Simulation summary

With r2SCAN + SOC, we obtain for GdSc(BO3)2 (space group R-3) an orbital moment per Gd atom (M ∥ c) of 0.016 μ_B and a Gd orbital magnetic moment (spin quantization axis along a) of 0.017 μ_B.

Calculations on V10Fe (space group C2/m) with r2SCAN + SOC yield an orbital magnetic moment of iron with spins along [1 0 0.23] of 0.031 μ_B and an orbital magnetic moment of iron with spins along the b axis of 0.030 μ_B.

Calculations on ZnVP2O7 (space group P-1) with r2SCAN + SOC yield an orbital magnetic moment of vanadium with spins along [0.91 1 −0.55] of -0.028 μ_B and an orbital magnetic moment of vanadium with spins along [1 −0.58 0.29] of -0.027 μ_B.

Calculations on Ca3Co2Cu2P4 (space group P-3m1) with r2SCAN + SOC yield a Co orbital magnetic moment (spin quantization axis along a) of 0.044 μ_B and an orbital magnetic moment of cobalt with spins along [−0.45 −0.89 1] of 0.070 μ_B.

Calculations on MgTi2In2 (space group P4/mbm) with r2SCAN + SOC yield an orbital moment per Ti atom (M ∥ c) of -0.030 μ_B and a Ti orbital magnetic moment (spin quantization axis along a) of -0.043 μ_B.

With r2SCAN + SOC, we obtain for Sr3RhO6 (space group C2/m) an orbital magnetic moment of rhodium with spins along [0.09 1 −0.19] of 0.009 μ_B and an orbital magnetic moment of rhodium with spins along [1 −0.24 0.73] of 0.011 μ_B.

With r2SCAN + SOC, we obtain for FeCo3 (space group Immm) a Fe orbital magnetic moment (spin quantization axis along a) of 0.054 μ_B and an orbital magnetic moment of iron with spins along the b axis of 0.053 μ_B.

With r2SCAN + SOC, we obtain for LuFePoO6 (space group P-31c) an orbital magnetic moment of iron with spins along [1 0 0.13] of 0.014 μ_B and an orbital magnetic moment of iron with spins along [−0.43 0 1] of 0.014 μ_B.